Q: What does DD-r2SCAN give for Cd on Hf's site in monoclinic HfO2 (P21/c) (net spin 1 μB at charge +1 and 0 μB at charge 0) (remark: the same atoms are lower as another defect; the host also self-traps holes; such values missed their lab check)?
A: The vertical absorption energy for exciting a valence band electron to the defect at charge +1 is 2.47 eV.

Task: estimate the CCSD(T)//ωB97X-D3(BJ) result for the gas-phase dissociative electron attachment e⁻ + Ta(O)Me2 → Ta(O)Me + CH3⁻ (remark: not checked against measurements).
Answer: reaction threshold energy from thermochemistry at 0 K 3.23 eV

Q: What does ωB97M-V without VV10//ωB97X-D3(BJ) give for gaseous SnHEt (name: ethylhydridotin) (remark: not checked against measurements)?
A: The static electronic polarizability (αxx + αyy + αzz)/3 is 11.1 Å³.

Q: What does DFT (r2SCAN) give for C on O's site next to interstitial H in α-Al2O3 (R-3c) (in its lowest form at each charge) (remark: not checked against measurements)?
A: The transition level ε(1+/0) measured from the VBM is 1.58 eV, the pressure coefficient of ε(+1/0) − EV is -6 meV/GPa and the d[EC − ε(+1/0)]/dP is 55 meV/GPa.

Task: estimate the CCSD(T)//PBE0-D3(BJ) result for the gas-phase reaction Al(N(CH3)2)2(CH3O) → Al(N(CH3)2)(CH3N)(CH3O) + CH3 (remark: not checked against measurements).
Answer: reaction enthalpy ΔrH at T = 298 K 363.2 kJ mol⁻¹

Task: estimate the r2SCAN+rVV10//rev-vdW-DF2 result for Ta(HBr)N adsorbed on N-terminated ε-TaN(10-11) (remark: the same calculation in rev-vdW-DF2 missed its lab check).
Answer: formation energy ΔEf with respect to solid tantalum and gaseous HBr, NH₃ and H₂ -1.06 eV

Q: What does rev-vdW-DF2 give for the band of the antisymmetric Si-Cl stretch of Cl bonded to Si (one mode per cell) at the reacting site after the step SiH2Cl2(g) → SiHCl2* + H* (at two neighbouring top atoms (bare Si and bare Si)) on Si(111) slab with H atoms on the remaining surface sites (1.2 nm² surface cell) (remark: not checked against measurements; the product may have lower forms)?
A: The infrared intensity I⊥ (per cell, field perpendicular to the surface plane) is 0.0 km/mol.

Task: estimate the transition-state theory on RPBE//r2SCAN+rVV10 result for the reaction C (second layer) + Si (top layer) → C (top layer) + Si (second layer) (direct exchange between the top two layers; the two bonded atoms swap places directly, with no adatom or vacancy to help) on clean Si(001)-(2×1) under +1.5% biaxial strain (2.44 nm² supercell) (remark: not checked against measurements).
Answer: base-10 logarithm of the rate constant (s⁻¹) at 400 °C, with an intermediate as the initial state 1.2, base-10 logarithm of the rate constant (s⁻¹) at 600 °C, with an intermediate as the initial state 3.9, base-10 logarithm of the rate constant (s⁻¹) at 800 °C, with an intermediate as the initial state 5.7 and base-10 logarithm of the rate constant (s⁻¹) at 1000 °C, with an intermediate as the initial state 6.9

Q: What does HSE06 + transition-state theory with a kT/h prefactor give for O vacancy in the vicinity of the a-InGa₃Zn₂O₈/a-HfO₂ interface (2.0 Å into the amorphous HfO2 from interface 2, total charge +1, reaction: H in the O vacancy → the vacancy + H on a nearby anion) (remark: one path at one site in one model; may include a change elsewhere in the stack; not checked against measurements)?
A: The log10 kf (kf in s⁻¹, ZPE-corrected) at 125 °C is -16.0 and the log10 kf (kf in s⁻¹, ZPE-corrected) at 400 °C is -4.0.

Q: What does CCSD(T)//ωB97X-D3(BJ) give for gas-phase negative ion formation via e⁻ + NiHI → NiI + H⁻ (remark: not checked against measurements)?
A: The reaction threshold energy from thermochemistry at 0 K is 1.43 eV.

Q: What does DFT (LDA) give for wurtzite ZnO with 50% Cd on the cation sublattice (0 GPa, one Zn₂₄Cd₂₄O₄₈ quasirandom supercell, spatially uniform +P to −P switching through P6_3/mmc) (remark: not checked against measurements)?
A: The polarisation switching barrier is 71.5 meV per formula unit and the relative energy of the reversed state (initial state = 0, dopants not redistributed) is 0.4 meV per formula unit.

Task: estimate the r2SCAN+rVV10 result for the reaction O-H* + MoO2(acac)2 → O-MoO2(acac)* + Hacac (MoO2(acac)2 = bis(acetylacetonato)dioxomolybdenum) on amorphous TiO2 with 4.1 OH per nm² (1.46 nm² cell) (remark: this method missed its lab check on barriers; a lower path may exist; one patch of a glass that a learned potential made; the saddle may be that of another motion).
Answer: energy of the transition state with respect to the separated reactants -0.90 eV

Task: estimate the harmonic transition-state theory on RPBE//rev-vdW-DF2 result for the reaction cyclo[CH2CH2CH2CH2CH2CH]* → cyclo[CH2CH2CH2CH2CHCH]* + H* on Rh(211).
Answer: log10(k1/s⁻¹), forward step, T = 200 °C 10.6, log10(k1/s⁻¹), forward step, T = 300 °C 11.1, log10(k1/s⁻¹), forward step, T = 400 °C 11.4 and log10 of the backward rate constant in site⁻¹ s⁻¹ at 300 °C and unit coverages 6.5

Task: estimate the PBE0-D3(BJ)//ωB97X-D3(BJ) result for the gas-phase ion-pair formation e⁻ + OsCp2 → OsCp⁺ + Cp⁻ + e⁻ (remark: not checked against measurements).
Answer: reaction threshold energy from thermochemistry at 0 K 11.06 eV

Task: estimate the r2SCAN+rVV10 result for O_S in freestanding 1L MoS₂ (2H phase, biaxial strain ε = +4%) (remark: a lower bound, as the guest's own compounds aren't counted; not checked against measurements).
Answer: E_f (q = 0, Mo-rich, μ_O from O₂ gas) -2.13 eV and E_f (q = 0, S-rich, μ_O from O₂ gas) -0.82 eV

Task: estimate the rev-vdW-DF2 result for In-substituted Ru(0001) (one host atom replaced in the top layer).
Answer: height of In relative to the top atomic plane of the clean surface 0.59 angstrom, displacement Δr of In from its nominal lattice site 0.59 angstrom, shortest In–Ru distance 2.84 angstrom, AIM atomic charge q_In 0.35 e and max. host atom displacement 0.07 angstrom

Task: estimate the transition-state theory on RPBE//r2SCAN+rVV10 result for the reaction O-Zr(NMe2)3* + H → O-Zr(NMe2)2* + HNMe2 (ligand's removal by a hydrogen atom; following O-H* + Zr(NMe2)4 → O-Zr(NMe2)3* + HNMe2; the grafted Zr is bonded to one O and one OH of the surface) on alpha-cristobalite SiO₂ (101) surface, single silanol coverage 4.9 /nm² (1.63 nm² supercell) (remark: not checked against measurements; a lower path may exist; an electron probably moves on adsorption; the surface has already gained unpaired spins).
Answer: base-10 logarithm of the rate constant (s⁻¹) at 100 °C, with the adsorbed state as the initial state 6.2, base-10 logarithm of the rate constant (s⁻¹) at 200 °C, with the adsorbed state as the initial state 7.5, base-10 logarithm of the rate constant (s⁻¹) at 300 °C, with the adsorbed state as the initial state 8.5 and base-10 logarithm of the rate constant (s⁻¹) at 400 °C, with the adsorbed state as the initial state 9.1

Q: What does B2GP-PLYP-D3(BJ)//ωB97X-D3(BJ) give for the gas-phase dissociative ionization e⁻ + AlMe(NMe3) → Al(NMe3) + CH3⁺ + 2 e⁻ (remark: not checked against measurements)?
A: The reaction threshold energy from thermochemistry at 0 K is 12.65 eV.

Q: What does DFT-PBEsol give for germanium (Ge) (Fd3̄m) (sheared along [11̄0] on (111), cell otherwise free to relax) (remark: not checked against measurements)?
A: The engineering shear strain γ at the ideal shear strength is 22.5 %.

Task: estimate the DFT (r2SCAN) result for H at an interstitial site in amorphous In-Ga-Zn oxide (In:Ga:Zn = 5:1:3 at. ratio) (average of (2 In, 1 Ga, 1 Zn)-coordinated O sites) (remark: a learned potential made the glass; not checked against measurements).
Answer: energy offset from the mean O site, q = +1 0.22 eV

Task: estimate the r2SCAN-D4//ωB97X-D3(BJ) result for the gas-phase dissociation AlEt2 → AlEt + C2H5 (remark: not checked against measurements).
Answer: 0 K bond dissociation energy 1.75 eV

Q: What does binary-encounter-Bethe (BEB) theory on Hartree-Fock orbitals with an ωB97M-V threshold give for gaseous B(OiPr)2 (name: diisopropoxoboron) (remark: not checked against measurements)?
A: The maximum total EI cross section is 19.9 Å² and the E(σ_max) for electron-impact ionization is 80 eV.

Q: What does ωB97X-D3(BJ) give for gaseous B(OH)⁺ (doublet, cation of: hydroxoboron)?
A: The ZPE correction is 0.378 eV.

Task: estimate the TASK result for an O vacancy near the interface of Hf0.5Zr0.5O2/SiO2 on Si(001) (0.1 Å into the amorphous SiO2 from interface 1, the upper (001) face of Si against SiO2, at a site bonded to 2 Si) (remark: one site in one model; shallow levels aren't counted).
Answer: q for all EF within the Si band gap 0.00 e

Task: estimate the HISS result for N_O in amorphous In-Ga-Zn-O (In:Ga:Zn = 2:2:1) (remark: a learned potential made the glass; not checked against measurements, and a related check on crystals missed).
Answer: SD of the (+1/-1) CTL over sites 0.24 eV and standard deviation across defect sites of the +1/-1 thermodynamic transition level measured from the valence band edge 0.24 eV

Task: estimate the DFT (r2SCAN) result for ruthenium monoaluminide (RuAl) (Pm3̄m) (compressed along the [110] axis, cell otherwise free to relax) (remark: run without spin, though a magnetic state lies lower at the highest stress; past the first instability in r2SCAN).
Answer: ρv² of the softest acoustic phonon as q → 0 (compressive strain ε = 12%) 33.2 GPa

Task: estimate the binary-encounter-Bethe (BEB) theory on Hartree-Fock orbitals with an ωB97M-V threshold result for gaseous TiF4(thf) (name: tetrafluoro(tetrahydrofuran)titanium) (remark: not checked against measurements; Hartree-Fock's electronic state may differ from DFT's).
Answer: Maxwell-averaged electron ionisation rate coefficient ⟨σv⟩ at Te = 2 eV 8.3e-17 m³/s, Maxwell-averaged electron ionisation rate coefficient ⟨σv⟩ at Te = 3 eV 1.1e-15 m³/s, Maxwell-averaged electron ionisation rate coefficient ⟨σv⟩ at Te = 5 eV 1e-14 m³/s and Maxwell-averaged electron ionisation rate coefficient ⟨σv⟩ at Te = 10 eV 7.6e-14 m³/s

Task: estimate the HSE06 on r2SCAN geometries result for an In atom (neighbours O at 2.08, 2.10, 2.20, 2.21, 2.24 and 2.35 Å; nearest metal In at 3.15 Å; 4.95 Å from the defect) at an O vacancy (charge +1; the missing O was bonded to 3 Ga; nearest metals Ga at 1.9 Å, Ga at 2.2 Å, Ga at 2.2 Å, Ga at 3.3 Å and In at 3.3 Å) in amorphous indium-gallium oxide (1:1 In:Ga) (remark: not checked against measurements; a learned potential made the glass; it may ionize in a larger cell; this method's Ga and In couplings were 30 to 70% too small in two measured radicals; the isotropic part lacks core polarization; this form is never the stable one in HSE06).
Answer: Fermi contact term for ¹¹⁵In 131 MHz, A_min(¹¹⁵In) (hyperfine principal value of smallest magnitude) 127 MHz, ¹¹⁵In hyperfine interaction along the principal axis of second-strongest coupling 128 MHz and A_max(¹¹⁵In) (hyperfine principal value of largest magnitude) 138 MHz

Task: estimate the LAK on r2SCAN geometries result for an O atom (bonded to 1 In and 3 Zn; 2.91 Å from the defect) at an O vacancy holding one H (charge +1; as H on metal; the missing O was bonded to 2 In and 2 Zn; nearest metals In at 1.9 Å, Zn at 2.5 Å, In at 2.6 Å, Zn at 3.0 Å and Zn at 3.4 Å) in amorphous indium gallium zinc oxide with an atomic ratio of In:Ga:Zn = 1:1:2 (remark: such values missed their lab check; a learned potential made the glass).
Answer: ¹⁷O quadrupole coupling C_Q (eQV_zz/h) -3.81 MHz

Task: estimate the DFT (r2SCAN) result for O vacancy in the vicinity of the a-InGaZn₄O₇/a-HfO₂ interface (site with 1 Ga and 2 Zn neighbors in amorphous InGaZn₄O₇, 4.0 Å away from interface 2) (remark: one site in one model; includes a wider rearrangement of the stack; not converged with the cell's size; a lower structure may be missing; the same calculation in HSE06 missed its lab check).
Answer: effective electron correlation energy, U_eff, of the defect in charge state +1 -0.81 eV

Q: What does hybrid DFT (HSE06) give for V_O defect in amorphous In-Zn oxide, In/Zn = 1/3 (simulation cell of 153 atoms, sample ID 7, Fermi level at the conduction band bottom, energies vs. ½O₂) (remark: a learned potential made the glass; not checked against measurements; corrected for the glass's own relaxation)?
A: The ΔEf(min) + ΔEm(long-range) for charge state +2 is 2.40 eV.

Q: What does HISS give for a self-trapped hole center in the peroxide configuration (q = +2) in amorphous In-Ga-Zn oxide (4:2:3 cation ratio) (average of sites at the valence band top, EF set to the conduction band minimum, perfect film as the energy zero) (remark: a learned potential made the glass; not checked against measurements, and a related check on crystals missed)?
A: The defect formation energy E^f[X^q] for q = +2 is 3.79 eV.